{"compound": "interstitial O at the coincidence interface of Si-terminated NiSi2(111) with O-terminated α-quartz SiO2(0001)", "system": "most stable interstitial site, solute density one per 0.88 nm², cells matched 7:4 at the surfaces, in-plane twist 19.1°, SiO₂ strains 2.4% and 2.4%", "method": "r2SCAN", "remark": "not checked against measurements; an idealized interface, with no sites tried inside the SiO2; the partner has distorted; may depend strongly on the coverage", "E_segr vs interstitial solute in bulk NiSi₂ (<0 = bound) [eV]": -3.68}
{"compound": "O on an interstitial site of the Si-terminated NiSi₂(111) / N-terminated TiN(111) coincidence interface", "system": "Γ = 1/0.88 atoms/nm², 7:12 interface supercell, twisted by 10.9°, TiN lattice strained -2.8% and -2.8%", "method": "PBEsol", "remark": "not checked against measurements; an idealized interface, with no sites tried inside the TiN", "segregation energy for the energetically preferred site, interstitial solute in bulk NiSi₂ as reference (negative = stable segregation) [eV]": -1.84}